DFT results

compound, system, functional, remark, quadrupole coupling C_Q of ²H [MHz], field-gradient asymmetry η
amorphous InGaZnO4, "H atom (neighbours In at 1.78 Å (which has 4 O), In at 2.03 Å (5 O); nearest O at 2.47 and 2.73 Å) at an O vacancy holding one H (charge +1; as H on metal; the missing O was bonded to 3 In; nearest metals In at 2.0 Å, In at 2.1 Å, In at 2.3 Å, Zn at 3.1 Å and In at 3.1 Å)", LAK on r2SCAN geometries, "such values missed their lab check, which had only other elements; a learned potential made the glass", 0.065, 0.23
amorphous indium gallium zinc oxide with an atomic ratio of In:Ga:Zn = 10:1:1, "H atom (neighbours In at 1.89 Å (which has 5 O), In at 1.95 Å (4 O), In at 2.44 Å (5 O); nearest O at 2.43 and 2.54 Å) at interstitial H (charge -1; as H on metal; nearest metals In at 1.9 Å, In at 1.9 Å, In at 2.4 Å, Zn at 2.7 Å and In at 3.0 Å)", HSE06 on r2SCAN geometries, "such values missed their lab check, which had only other elements; a learned potential made the glass; usually not the lowest form at this charge", 0.063, 0.24
amorphous In-Ga-Zn oxide (In:Ga:Zn = 3:1:2), "H atom (neighbours Ga at 1.59 Å (which has 3 O), In at 2.29 Å (4 O); nearest O at 2.61 and 2.75 Å) at an O vacancy holding two H (charge 0; as two H on metals; the missing O was bonded to 2 In and 1 Ga; nearest metals Ga at 1.8 Å, In at 2.1 Å, In at 2.4 Å, Ga at 3.4 Å and Zn at 3.5 Å)", HSE06 on r2SCAN geometries, "such values missed their lab check, which had only other elements; a learned potential made the glass", 0.072, 0.19
"indium zinc oxide (amorphous, 1 In per 1 Zn)", "H atom (of a hydroxyl; nearest O at 0.973 and 2.19 Å; its O has In at 2.25 Å (which has 5 O), In at 2.31 Å (5 O), In at 2.50 Å (5 O)) at interstitial H (charge -1; as a hydroxyl; nearest metals In at 2.6 Å, Zn at 2.6 Å, In at 2.6 Å, Zn at 2.7 Å and In at 2.9 Å)", HSE06 on r2SCAN geometries, "such values missed their lab check, which had only other elements; a learned potential made the glass; it may ionize in a larger cell; metals trap two of the electrons, and in HSE06 such forms are almost never as stable as charge +1", 0.280, 0.03